Computed values

* Cr₂SbTe(11-20) surface (P-6m2), d_slab = 8.0 Å: LDA electron work function 4.68 eV
* Li3N-type Na₃N(11-20) surface, d_slab = 6.6 Å: AM05 (remark: doubtful) electron work function 2.14 eV
* ZrMoN₂(11-20) surface (P-6m2), d_slab = 8.9 Å: PBEsol electron work function 3.77 eV
* Na6ZnSn2 (C2/m), (010) surface, 8.2 Å film: r2SCAN electron work function 3.16 eV
* LaPtIn(10-10) surface (P-62m), d_slab = 6.7 Å: PBE electron work function 2.69 eV
* Nb₅S₈ (C2/m), isolated sheet, 2 layers thick: LDA electron work function 6.06 eV
* AgSe, (110)-oriented film, around 10 angstroms thick, outermost selenium swapped out for tellurium: r²SCAN+SOC electron work function 5.55 eV
* CoFe (Cmme), (010) surface, 4.0 Å film: revPBE electron work function 4.48 eV
* α-Ti (P63/mmc), (0001) surface, 6.8 Å film: PBE electron work function 4.55 eV; vs measured: work function = 4.45 eV (hcp, (0001) face)
* LaCu₂Si₂(100) surface (I4/mmm), d_slab = 4.1 Å: r²SCAN+rVV10 electron work function 3.77 eV
* In₃NPAs(100) surface (Imm2), d_slab = 8.0 Å: PBEsol electron work function 4.80 eV
* InSb, (100)-oriented film, around 12 angstroms thick, outermost antimony swapped out for arsenic: PBE electron work function 4.36 eV
* CdI2-type CoO₂, isolated sheet, layer number N = 1: rev-vdW-DF2 electron work function 7.94 eV
* HfTiSi₄(010) surface (Amm2), d_slab = 5.4 Å: PBE electron work function 4.47 eV
* CsCl-type LiAg(110) surface (Pm-3m), d_slab = 13.5 Å: PBE electron work function 3.47 eV
* Nb₃Ga₂(100) surface (P4/mbm), d_slab = 6.9 Å: PBE electron work function 4.17 eV